Simulation summary

1. amorphous InGaZnO4 of low density (4.75 g/cm³), Zn atom (bonded to 4 O; 2.36 Å from the defect) at interstitial H (charge -1; as H on metal; nearest metals Ga at 1.6 Å, Zn at 2.4 Å, Ga at 3.3 Å, Zn at 3.4 Å and Zn at 3.5 Å): HSE06 on r2SCAN geometries (remark: such values missed their lab check; a learned potential made the glass; usually not the lowest form at this charge) ⁶⁷Zn NMR quadrupolar coupling parameter C_Q -28.8 MHz
2. amorphous InZnO_x (In/Zn = 1/3), Zn atom (bonded to 4 O; 3.12 Å from the defect) at an O vacancy (charge +2; the missing O was bonded to 1 In and 3 Zn; nearest metals Zn at 1.7 Å, In at 2.0 Å, Zn at 2.6 Å, Zn at 3.1 Å and Zn at 3.2 Å): LAK on r2SCAN geometries (remark: such values missed their lab check; a learned potential made the glass) ⁶⁷Zn NMR quadrupolar coupling parameter C_Q -17.9 MHz